Computed values

(010)-oriented Au3Mg2SnSr3 surface in Amm2, No. 38, 13.5 Å film; DFT-r2SCAN; mean nearest-neighbour distance: 2.948 Å; height difference between the highest and lowest nuclei in the film: 12.31 Å; minimum distance between any two atoms: 2.766 Å
(100)-oriented CoCuLuP2 surface in I-4m2, No. 119, 7.5 Å film; DFT-r2SCAN; mean nearest-neighbour distance: 2.324 Å; height difference between the highest and lowest nuclei in the film: 6.030 Å; minimum distance between any two atoms: 2.150 Å
(100)-oriented InNi2Sn2 surface in Pmmn, No. 59, 6.6 Å film; DFT-r2SCAN; mean nearest-neighbour distance: 2.608 Å; height difference between the highest and lowest nuclei in the film: 4.902 Å; minimum distance between any two atoms: 2.467 Å
Pt4SSe4Te3 in Pm, No. 6, 2D sheet, 2 layers; r²SCAN+D3(BJ); mean nearest-neighbour distance: 2.538 Å; z_max − z_min of the atomic positions: 18.82 Å; mean layer spacing: 10.61 Å
(11-20)-oriented BeMgTe3Zn surface in P3m1, No. 156, 8.5 Å film; DFT-HSE06; mean nearest-neighbour distance: 2.532 Å; height difference between the highest and lowest nuclei in the film: 7.237 Å; minimum distance between any two atoms: 2.380 Å
(100)-oriented Mn2Pt5Zn surface in Pbam, No. 55, 5.4 Å film; DFT-r2SCAN; mean nearest-neighbour distance: 2.565 Å; height difference between the highest and lowest nuclei in the film: 4.631 Å; minimum distance between any two atoms: 2.504 Å
(100)-oriented Ag2InZn surface in I4/mmm, No. 139, 8.3 Å film; DFT-r2SCAN; mean nearest-neighbour distance: 2.863 Å; height difference between the highest and lowest nuclei in the film: 7.007 Å; minimum distance between any two atoms: 2.823 Å
(11-20)-oriented Hf2S surface in P-3m1, No. 164, 8.5 Å film; DFT-r2SCAN; mean nearest-neighbour distance: 2.541 Å; height difference between the highest and lowest nuclei in the film: 7.346 Å; minimum distance between any two atoms: 2.490 Å
(11-20)-oriented Cl6CsMnV surface in P312, No. 149, 12.6 Å film; DFT-r2SCAN; mean nearest-neighbour distance: 2.474 Å; height difference between the highest and lowest nuclei in the film: 12.26 Å; minimum distance between any two atoms: 2.203 Å
(11-20)-oriented As2C2HfTi3 surface in P3m1, No. 156, 8.0 Å film; DFT-r2SCAN; mean nearest-neighbour distance: 2.212 Å; height difference between the highest and lowest nuclei in the film: 7.326 Å; minimum distance between any two atoms: 2.048 Å
(001)-oriented Ruddlesden-Popper O4Sr2Ti surface, 6.3 Å film; DFT-PBEsol; mean nearest-neighbour distance: 2.148 Å; height difference between the highest and lowest nuclei in the film: 3.930 Å; minimum distance between any two atoms: 1.938 Å
O2PbS2SrZn2 in P3m1, No. 156, 2D sheet, 1 layer; rev-vdW-DF2; mean nearest-neighbour distance: 2.266 Å; z_max − z_min of the atomic positions: 8.009 Å; lattice parameter along the a axis: 4.066 Å
(110)-oriented Hf4N5Ti surface in I4/m, No. 87, 5.0 Å film; DFT-r2SCAN; mean nearest-neighbour distance: 2.118 Å; height difference between the highest and lowest nuclei in the film: 3.902 Å; minimum distance between any two atoms: 2.099 Å
NiCu5Al4 in Cm, (010) surface, 6.1 Å film; DFT-r2SCAN; mean nearest-neighbour distance: 2.419 Å; height difference between the highest and lowest nuclei in the film: 4.341 Å; minimum distance between any two atoms: 2.341 Å
MgLa2SiO6 in I4/m, (100) surface, 10.7 Å film; DFT-HSE06; mean nearest-neighbour distance: 1.918 Å; height difference between the highest and lowest nuclei in the film: 10.18 Å; minimum distance between any two atoms: 1.683 Å
Ta2Ni3Al in P63/mmc, (10-10) surface, 8.4 Å film; DFT-r2SCAN; mean nearest-neighbour distance: 2.482 Å; height difference between the highest and lowest nuclei in the film: 7.059 Å; minimum distance between any two atoms: 2.315 Å
(110)-oriented Au4GeMg5 surface in P4/mmm, No. 123, 9.2 Å film; DFT-r2SCAN; mean nearest-neighbour distance: 2.794 Å; height difference between the highest and lowest nuclei in the film: 7.156 Å; minimum distance between any two atoms: 2.735 Å
GeSnTe2 in Pmc2_1, No. 26, 2D sheet, 3 layers; r²SCAN+rVV10; mean nearest-neighbour distance: 2.801 Å; z_max − z_min of the atomic positions: 14.93 Å; mean layer spacing: 5.998 Å
(110)-oriented CuPY surface in I4_1md, No. 109, 4.1 Å film; DFT-r2SCAN; mean nearest-neighbour distance: 2.439 Å; height difference between the highest and lowest nuclei in the film: 2.706 Å; minimum distance between any two atoms: 2.249 Å
(110)-oriented Au4Si surface in I-42m, No. 121, 8.0 Å film; DFT-r2SCAN; mean nearest-neighbour distance: 2.429 Å; height difference between the highest and lowest nuclei in the film: 6.867 Å; minimum distance between any two atoms: 2.406 Å
FGaS in Pnnm, No. 58, 2D sheet, 3 layers; HSE06+D3; mean nearest-neighbour distance: 1.940 Å; z_max − z_min of the atomic positions: 15.99 Å; mean layer spacing: 5.844 Å
(100)-oriented AgCu5Ni surface in I4mm, No. 107, 5.3 Å film; DFT-PBEsol; mean nearest-neighbour distance: 2.433 Å; height difference between the highest and lowest nuclei in the film: 4.246 Å; minimum distance between any two atoms: 2.288 Å
(101)-oriented BaCaGa surface in P4/nmm, No. 129, 12.9 Å film; DFT-PBEsol; mean nearest-neighbour distance: 3.177 Å; height difference between the highest and lowest nuclei in the film: 11.40 Å; minimum distance between any two atoms: 3.005 Å
Fe4Co3, (001) film, about 10 Å thick ({100} on the underlying cubic axes), with Ru for the outermost Fe; DFT-PBEsol; mean nearest-neighbour distance: 2.444 Å; z_max − z_min of the atomic positions: 8.654 Å; nearest-neighbour separation between a substitutional atom and the host film: 2.490 Å